Simulation summary

BEEF-vdW gives a B interstitial defect in AuCu3-type Pd3La a single-atom boron binding energy in the host of 0.50 eV, a relaxation volume of one B interstitial of 5.9 Å^3 and a change in total magnetic moment of the cell on adding one B atom of 0.00 Bohr magnetons.